First-principles data

baddeleyite (zirconia), N–Ta defect pair (N_O–Ta_Zr), charge +1, spin 1/2, on the O site with 3 Zr at a mean 2.09 Å, about C1 symmetry, nucleus: Zr with 6 O at 2.06 to 2.25 Å and 1 N at 2.18 Å, 2.18 Å from the atom with the most spin by HSE06 (remark: hardly checked against measurements for such a metal; this charge is never the stable one; the isotropic part is numerically unsure by about 3 MHz; the isotropic part lacks core polarization) -> ⁹¹Zr isotropic hyperfine coupling constant 12.3 MHz
ordered Hf0.5Zr0.5O2 (Pc), La–H defect pair (La_Hf–H_i), polar orthorhombic phase, Hf and Zr in alternate (001) planes, charge -1, spin 1/2, about C1 symmetry, nucleus: Zr with 7 O at 2.07 to 2.30 Å, with the most spin by DD-PBE0 on HSE06 geometries (remark: hardly checked against measurements for such a metal; this charge is never the stable one; much of the isotropic part may be the PAW potential's error; the isotropic part is numerically unsure by about 3 MHz; the orbital term is left out, and may be large; the isotropic part lacks core polarization) -> ⁹¹Zr isotropic hyperfine coupling constant 22.6 MHz
zirconium silicate (I4_1/amd), H–H defect pair (H_i–H_i), charge +1, spin 1/2, about C1 symmetry, nucleus: Zr with 8 O at 2.16 to 2.49 Å, with the most spin by HSE06 (remark: hardly checked against measurements for such a metal; this charge is never the stable one; much of the isotropic part may be the PAW potential's error; the isotropic part is numerically unsure by about 3 MHz; the orbital term is left out, and may be large; the isotropic part lacks core polarization) -> ⁹¹Zr isotropic hyperfine coupling constant 157 MHz